{"formula": "Ca4AsPO", "sg": "No. 107", "xc": "r²SCAN shifted to the HSE06 gap", "refractive index at 589 nm (across c)": 2.96, "refractive index at 589 nm (along c)": 2.74}
{"formula": "ZrSeCl", "sg": "No. 59", "xc": "r²SCAN+rVV10", "electrons per atom (filled shells, Zr 4d)": 2.9, "electrons per atom (filled shells, Se 4p)": 4.4, "band centre from the Fermi level (filled shells, Se 4p) [eV]": -4.15, "electrons per atom (filled shells, Cl 3p)": 5.4, "band centre from the Fermi level (filled shells, Cl 3p) [eV]": -4.79}
{"formula": "ScCu5Au6", "sg": "No. 65", "xc": "DFT (r2SCAN)", "interband ε2 (0.5 eV)": 97, "interband ε2 (0.75 eV)": 54, "interband ε2 (1 eV)": 28, "interband ε2 (1.25 eV)": 22, "interband ε2 (1.5 eV)": 16, "interband ε2 (2 eV)": 14}
{"formula": "Zr3Ru2Rh", "sg": "No. 123", "xc": "DFT (r2SCAN)", "elastic constant (C11) [GPa]": 305, "elastic constant (C12) [GPa]": 124, "elastic constant (C13) [GPa]": 135, "elastic constant (C33) [GPa]": 285, "elastic constant (C44) [GPa]": 59.0, "elastic constant (C66) [GPa]": 59.8}
{"formula": "BaAtF", "sg": "P4/nmm", "xc": "r²SCAN+rVV10", "electrons per atom (filled shells, Ba 5p)": 6.0, "band centre from the valence band top (filled shells, Ba 5p) [eV]": -11.81, "electrons per atom (filled shells, At 6p)": 5.7, "band centre from the valence band top (filled shells, At 6p) [eV]": -1.01, "electrons per atom (filled shells, F 2p)": 5.8, "band centre from the valence band top (filled shells, F 2p) [eV]": -4.12}
{"formula": "WNiRhIr", "sg": "No. 119", "xc": "DFT (r2SCAN)", "electrons per atom (filled shells, Ir 5d)": 7.9, "band centre from the Fermi level (filled shells, Ir 5d) [eV]": -3.60}
{"formula": "Y3Mn3S8", "sg": "No. 166", "xc": "DFT (r2SCAN)", "site moments (Y) [μB]": 0.03}
{"formula": "Mg16Al12Ge", "sg": "Cm", "xc": "DFT (r2SCAN)", "plasma frequency [eV]": 3.67, "rms Fermi velocity [×10⁵ m/s]": 5.43, "resistivity times mean free path [×10⁻¹⁶ Ω m²]": 22.2, "lowest plasma frequency [eV]": 3.59, "highest plasma frequency [eV]": 3.81, "resistivity times mean free path along best axis [×10⁻¹⁶ Ω m²]": 21.3}
{"formula": "Heusler Co2ZrAl", "xc": "DFT (r2SCAN)", "nearest neighbours (Co–Al) [Å]": 2.63, "nearest neighbours (Co–Zr) [Å]": 2.63}
{"formula": "TiTa2Rh3", "sg": "No. 65", "xc": "DFT (r2SCAN)", "cohesive energy with spin-orbit coupling [eV/atom]": 6.50}
{"formula": "KLi(NH2)2", "sg": "No. 62", "xc": "r²SCAN+rVV10", "mean Bader charge (K) [e]": 0.83, "mean Bader charge (Li) [e]": 0.88, "mean Bader charge (N) [e]": -1.43, "mean Bader charge (H) [e]": 0.29}
{"formula": "Tl2YUS4", "sg": "No. 10", "xc": "r²SCAN+rVV10", "distance to the next valence band of its spin [eV]": 0.34}
{"formula": "Mg2AgGe2", "sg": "No. 127", "xc": "DFT (r2SCAN)", "elastic constant (C11) [GPa]": 96.7, "elastic constant (C12) [GPa]": 73.1, "elastic constant (C13) [GPa]": 38.2, "elastic constant (C33) [GPa]": 114, "elastic constant (C44) [GPa]": 17.5, "elastic constant (C66) [GPa]": 36.3}
{"formula": "CaY2HfP4", "sg": "P2/m", "xc": "hybrid DFT (HSE06)", "computed band gap [eV]": 0.00}
{"formula": "HfRu3B", "sg": "No. 221", "xc": "DFT (r2SCAN)", "elastic constant (C11) [GPa]": 514, "elastic constant (C12) [GPa]": 133, "elastic constant (C44) [GPa]": 138}
{"formula": "Nb4GaSnC2", "sg": "No. 187", "xc": "DFT (r2SCAN)", "absorption of a small sphere in water (400 to 700 nm) [μm²/μm³]": 13, "absorption of a small sphere in water (700 to 1350 nm) [μm²/μm³]": 6.2}
{"formula": "Bi4MnTe7", "sg": "No. 12", "xc": "r²SCAN+rVV10", "distance to the next valence band of its spin [eV]": 0.04}
{"formula": "Zr2CN", "sg": "No. 15", "xc": "DFT (r2SCAN)", "width of hyperbolic range [eV]": 0.00, "mean interband ε2 from 800 to 2500 nm": 9.8}
{"formula": "Zr2Ni2SnSb", "sg": "I-42d", "xc": "DFT (r2SCAN)", "quadrupole coupling size (Ni) [MHz]": 4.69, "highest NQR line (Ni) [MHz]": 2.69, "field gradient Vzz (Sn) [×10²¹ V/m²]": -0.89, "field gradient's asymmetry (Sn)": 0.00, "field gradient Vzz (Sb) [×10²¹ V/m²]": 1.30, "field gradient's asymmetry (Sb)": 0.00}
{"formula": "Y6RuTe2", "sg": "No. 189", "xc": "r²SCAN+rVV10", "energy of formation [eV/atom]": -0.83}
{"formula": "BaAgP", "sg": "No. 63", "xc": "r²SCAN+rVV10", "mean Bader charge (Ba) [e]": 1.34, "mean Bader charge (Ag) [e]": -0.13, "mean Bader charge (P) [e]": -1.20}
{"formula": "Ca2MgIn6", "sg": "P-3m1", "xc": "DFT (r2SCAN)", "width of hyperbolic range [eV]": 0.00, "mean interband ε2 from 800 to 2500 nm": 54}
{"formula": "LiLa2FeO6", "sg": "No. 148", "xc": "r²SCAN+U", "distance to the next valence band of its spin [eV]": 0.05}
{"formula": "Ni6RuGa", "sg": "No. 69", "xc": "DFT (r2SCAN)", "volume [Å³/atom]": 11.3}
{"formula": "Y2SnC", "sg": "No. 166", "xc": "DFT (r2SCAN)", "field gradient Vzz (Y) [×10²¹ V/m²]": 1.40, "field gradient's asymmetry (Y)": 0.00, "field gradient Vzz (Sn) [×10²¹ V/m²]": -40.6, "field gradient's asymmetry (Sn)": 0.00, "field gradient Vzz (C) [×10²¹ V/m²]": 0.45, "field gradient's asymmetry (C)": 0.00}
{"formula": "SiCCl3F3", "sg": "No. 12", "xc": "r²SCAN+rVV10", "electron density of states mass [m_e]": 3.5, "effective density of conduction states at 300 K [per cm³]": 1.7e+20, "distance to the next conduction band [eV]": 0.23, "hole mass [m_e]": 4.7, "hole density of states mass [m_e]": 9.6, "effective density of valence states at 300 K [per cm³]": 7.5e+20}
{"formula": "Sr2Zn4Ge3Si", "sg": "No. 115", "xc": "DFT (r2SCAN)", "mean interband ε2 from 800 to 2500 nm": 14}
{"formula": "LaZr2Si4", "sg": "No. 71", "xc": "DFT (r2SCAN)", "electrons per atom (filled shells, Si 3p)": 2.8, "band centre from the Fermi level (filled shells, Si 3p) [eV]": -3.94}
{"formula": "CaAg5Zn7", "sg": "No. 44", "xc": "DFT (r2SCAN)", "mean Bader charge (Ca) [e]": 1.43, "mean Bader charge (Ag) [e]": -0.39, "mean Bader charge (Zn) [e]": 0.08}
{"formula": "Ag3SbBr2F6", "sg": "No. 12", "xc": "DFT (r2SCAN)", "energy of formation [eV/atom]": -1.63}
{"formula": "Pt2InBi", "sg": "No. 187", "xc": "DFT (r2SCAN)", "states at the Fermi level per eV per atom of its element (Pt 5d)": 0.26, "states at the Fermi level per eV per atom of its element (In 5s)": 0.068, "states at the Fermi level per eV per atom of its element (In 5p)": 0.30, "states at the Fermi level per eV per atom of its element (Bi 6s)": 0.065, "states at the Fermi level per eV per atom of its element (Bi 6p)": 0.50}
{"formula": "NiRh2Pd", "sg": "No. 123", "xc": "DFT (r2SCAN)", "resistivity times mean free path along worst axis [×10⁻¹⁶ Ω m²]": 6.71, "spin polarisation of current [%]": 9}